Rh(100) with adsorbed cyclo-C(CH3)(O)CHCCHCH by rev-vdW-DF2 (remark: this method missed its lab check) → formation energy (against CH4(g), H2O(g) and H2(g)) 5.52 eV
layered hexagonal (held flat) AlN with Mg on 12.5% of the cation sites and Hf on 12.5% of the cation sites, with the dopants confined to every second basal plane, supercell of Al36Mg6Hf6N48, σij = 0 for all components by r2SCAN+rVV10 → volume per cation site 21.09 Å³, c/a ratio 1.256
a bilayer of ZrSSe (S-Zr-Se from the bottom) on ZrS2 sliding from AbC AcB to AbC BaC stacking, sites lettered from the bottom, anions in capitals, strained to a common lattice by LDA (remark: not checked against measurements) → lattice constant 3.631 Å, change in the electrostatic potential step (vacuum above minus below) -101.2 mV, switchable 2D polarization (half the magnitude of the change in the vertical dipole per area) 0.448 pC/m, sliding barrier (out of AbC BaC stacking) 11.09 meV per unit cell, sliding barrier per area (out of AbC BaC stacking) 0.971 meV/Å², sliding barrier (out of AbC AcB stacking) 9.21 meV per unit cell
wurtzite GaN with Mg on 37.5% of the cation sites and W on 12.5% of the cation sites, stress-free, one quasi-random Ga24Mg18W6N48 cell, uniform polarization reversal through the layered hexagonal structure by r2SCAN+rVV10 (remark: an electronic state is unsure) → volume per cation site (at the transition state) 23.14 Å³, c/a ratio (at the transition state) 1.312, computed band gap (at the transition state) 0.1 eV
otherwise H-terminated Si(110), band of the symmetric C-H stretch of CH3 bonded to Ga (mixed with the symmetric C-H stretch of CH3 bonded to Si; 2 modes per cell) at the reacting site after the step Ga(CH3)3(g) → Ga(CH3)2* + CH3* (at two bonded surface atoms (bare Si and bare Si)), cell area 1.3 nm² by r2SCAN+rVV10 (remark: not checked against measurements; the product may have lower forms) → infrared intensity (per cell, field normal to the surface) 4.3 km/mol
polar orthorhombic Hf0.75Zr0.25O2 (space group 29) with cation-site Gd at 6.25% and compensating O vacancies on 1.56% of the O sublattice, all stresses relaxed to zero, one SQS model Hf23Zr7Gd2O63, homogeneous (not domain-wall) switching with polar and spacer layers swapped by LDA (remark: not checked against measurements) → switching barrier 51.0 meV per formula unit, energy of the reversed state relative to the start, with the dopants left in place 21.0 meV per formula unit, spontaneous polarization (half the charge switched along c) 51.1 μC/cm²
a-InGaZnO (In:Ga:Zn = 3:2:1), 36 In atoms, undefected host, quenched structure no. 3 by r²SCAN (remark: not checked against measurements; a learned potential made the glass) → mean initial-state In 1s binding-energy shift (of the 13 bonded to 5 O, relative to the mean of all) -0.05 eV, mean initial-state In 1s binding-energy shift (of the 23 bonded to 6 O, relative to the mean of all) 0.03 eV
β-Ga2O3, defect pair of a Mg atom occupying a Ga lattice site and a Zn atom occupying a Ga lattice site (MgGa–ZnGa), charge -1, spin 1/2, on the Ga site with 4 O at a mean 1.84 Å and the Ga site with 6 O at a mean 2.00 Å, about C1 symmetry, nucleus: Mg with 6 O at 2.01 to 2.14 Å, part of the defect, 2.07 Å from the atom with the most spin by PBEsol on HSE06 geometries (remark: the isotropic part lacks core polarization) → isotropic ²⁵Mg hyperfine coupling a 1.94 MHz, axial ²⁵Mg hyperfine coupling b (A∥ = a + 2b) -0.18 MHz
reaction Ti(N(CH3)2)2Cl2* → Ti(CH3NCH2)(N(CH3)2)Cl2* + H* on Si/Ti-terminated C54-TiSi2(131) (axes a < b < c) by r2SCAN+rVV10//rev-vdW-DF2 (remark: the same calculation in rev-vdW-DF2 missed its lab check; the barrier may be too low, as DFT didn't follow the whole path; it probably has a faster way to split) → activation barrier from the adsorbed reactant 1.14 eV, energy of the transition state relative to the gas-phase reactant -2.41 eV
splitting of surface-bound SiH3CH3 into adsorbed SiH2CH3 and one hydrogen adatom on the silicon-terminated (111) face of CoSi2 precovered with 5.4 cobalt atoms per square nanometer, surface cell area 1.12 nm² by r2SCAN+rVV10//rev-vdW-DF2 (remark: the same calculation in rev-vdW-DF2 missed its lab check on clean surfaces' barriers; the saddle has no imaginary mode on a rigid slab; may include the slab's own magnetism; the top lies below the separated reactants or products) → energy of the transition state relative to the gas-phase reactant -1.77 eV
perovskite-type SrZrO3 in which niobium replaces 1 of the zirconium atoms and nitrogen replaces 1 of the oxygen atoms in 8 formula units, most favorable arrangement found, cell and ions relaxed, space group P1, referred to pseudo-cubic axes a ≤ b ≤ c by LDA (remark: not checked against measurements; includes local shifts around the defects) → mean polar displacement of Zr along a 0.003 Å, mean polar displacement of Zr along b 0.003 Å, mean polar displacement of Zr along c 0.014 Å
non-crystalline Ga-Zn oxide of metal composition Ga:Zn = 1:5, Zn atom (bonded to 4 O at 1.91 to 2.02 Å), undefected host, quenched structure no. 6 by HSE06 on r2SCAN geometries (remark: such values missed their lab check; a learned potential made the glass) → quadrupole coupling C_Q of ⁶⁷Zn -13.8 MHz